Compound; Space group; System; Theory; Result
RbSc2Cl7; Cmmm; (001)-plane biaxial strain: +3%, cell clamped out of plane; DFT (r2SCAN); "E_strained − E_unstrained 14.29 meV/atom; mean in-plane stress σ∥ (positive = tensile) 2.670 GPa"
ilmenite-type LN; -; (11-20) plane strained biaxially by -2%; DFT (r2SCAN); "E_strained − E_unstrained 4.636 meV/atom; mean in-plane stress σ∥ (positive = tensile) -3.450 GPa"
Mg2Zn3Se4Te; R3m; -1.2% uniaxial strain parallel to [1-100]; DFT (r2SCAN); "E_strained − E_unstrained 0.721 meV/atom; uniaxial stress (+ tensile, − compressive) -0.754 GPa"
ordered Hf0.5Zr0.5O2; P-4m2; under +1.5% shear between [001] and [110]; DFT (r2SCAN); "E_strained − E_unstrained 0.167 meV/atom; τ 0.317 GPa"
rhombohedral aluminium carbide; -; (11-20) plane strained biaxially by -1.5%; DFT (r2SCAN); "E_strained − E_unstrained 6.324 meV/atom; mean in-plane stress σ∥ (positive = tensile) -6.010 GPa"
hexagonal GST147; P-3m1; uniaxial ε_[11-20] = +1.5%, ε⊥ = 0; rVV10; "E_strained − E_unstrained 1.714 meV/atom; uniaxial stress (+ tensile, − compressive) 1.088 GPa"
scheelite-type ScVO4; I41/a; +1% biaxial strain in the (110) plane; DFT (PBEsol); "E_strained − E_unstrained 0.823 meV/atom; mean in-plane stress σ∥ (positive = tensile) 1.309 GPa"
ordered Ta0.5Nb0.5Mo4; Cmmm; (001)-plane biaxial strain: +2%, cell clamped out of plane; DFT (PBEsol); "E_strained − E_unstrained 21.40 meV/atom; mean in-plane stress σ∥ (positive = tensile) 10.50 GPa"